{"formula": "tetragonal Rb2SBr4", "sg": "I4/mmm", "xc": "r2SCAN", "remark": "doubtful", "harmonic mean of the directional hole effective masses [m_e]": 6.654}
{"formula": "trigonal Al3Ga3P5As", "sg": "P3m1", "xc": "PBEsol", "harmonic mean of the directional hole effective masses [m_e]": 0.334, "Voigt–Reuss–Hill shear modulus [GPa]": 46.40, "VRH-averaged elastic modulus E [GPa]": 117.3, "stiffness matrix element C11 [GPa]": 150.9, "stiffness matrix element C12 [GPa]": 54.87}
{"formula": "rhombohedral ordered Cs1.5Li1.5P", "sg": "R-3m", "xc": "r²SCAN+D3(BJ)-ATM", "harmonic mean of the directional hole effective masses [m_e]": 2.162}
{"formula": "triclinic Zn2HgCd3Se6", "sg": "P1", "xc": "PBEsol", "harmonic mean of the directional hole effective masses [m_e]": 0.109, "Voigt–Reuss–Hill shear modulus [GPa]": 18.65, "VRH-averaged elastic modulus E [GPa]": 50.34, "highest Γ-point phonon frequency of the simulation cell [cm^-1]": 212.4, "E_mix (ref. Cd2ZnSe3 and Hg2ZnSe3, both Imm2) [meV per atom]": 0.914, "Hill-averaged Poisson ratio": 0.349}
{"formula": "Ba2InPO6", "sg": "Fm-3m", "xc": "PBEsol", "remark": "doubtful", "harmonic mean of the directional hole effective masses [m_e]": 1.235}
{"formula": "orthorhombic ordered K0.6Li0.4I", "sg": "Imm2", "xc": "PBEsol", "remark": "doubtful", "harmonic mean of the directional hole effective masses [m_e]": 1.480}
{"formula": "tetragonal NaSbW2O8", "sg": "I-4", "xc": "r2SCAN", "harmonic mean of the directional hole effective masses [m_e]": 1.188}
{"formula": "Ac4N2Te3", "sg": "C2/m", "xc": "r2SCAN", "harmonic mean of the directional hole effective masses [m_e]": 1.244, "Voigt–Reuss–Hill shear modulus [GPa]": 20.64, "VRH-averaged elastic modulus E [GPa]": 52.90, "Hill-averaged Poisson ratio": 0.281, "polycrystalline longitudinal sound velocity [km s⁻¹]": 3.003}